Calculated properties

Calculations on potassium magnesium trifluoride fluoroperovskite (biaxial ε∥ = -0.5%, (110) plane) with GW (G₀W₀@PBE) yield a theoretical minimum vertical band gap of 11.43 eV.
Calculations on Cd1 Cl4 Zn1 (C2/m) with PBE+D3(BJ) yield a theoretical minimum vertical band gap of 3.857 eV.
Calculations on Al1 In2 Sb3 (I-4m2) (biaxial ε∥ = +1%, (001) plane) with HSE06@PBE yield a theoretical minimum vertical band gap of 0.682 eV.
Calculations on zinc(II) oxide (ZnO) with PBE0@PBE yield a theoretical minimum vertical band gap of 3.185 eV. In the lab, it shows a band gap of 3.2 eV (wurtzite).
Calculations on Mo1 O6 W1 (Pm) (biaxial ε∥ = +3%, (001) plane) with r2SCAN yield a theoretical minimum vertical band gap of 2.954 eV.
With HSE06@PBE, we obtain for BaAl2HfO6 (P4/mmm) (at 5 GPa) a theoretical minimum vertical band gap of 4.376 eV.
With RPBE, we obtain for O3 Sn1 Zr1 (Pm-3m) a theoretical minimum vertical band gap of 1.825 eV.
Calculations on As3 Ga3 In1 P1 (Pm) (-2.25% axial strain in the [010] direction) with PBE0@PBE yield a theoretical minimum vertical band gap of 1.549 eV.
Calculations on Hf4 S7 Se1 (R3m) with B3LYP yield a theoretical minimum vertical band gap of 1.729 eV.
With B3LYP, we obtain for Cd3 Se2 Te1 (P3m1) (biaxial ε∥ = +1%, (0001) plane) a theoretical minimum vertical band gap of 1.162 eV.
Calculations on Al1 As4 Ga3 (Pmm2) (biaxial ε∥ = +1%, (100) plane) with MS2 yield a theoretical minimum vertical band gap of 1.126 eV. Experiment gives Ga0.75Al0.25As (alloy, F-43m) a band gap of 1.81 eV (film, 300 K, direct, reflectivity).
With HSEsol, we obtain for Y2Ti2O5S2 (I4/mmm) (at 8 GPa) a theoretical minimum vertical band gap of 1.755 eV. As measured, Y2Ti2O5S2 (I4/mmm) at ambient pressure has a band gap of 1.9 eV.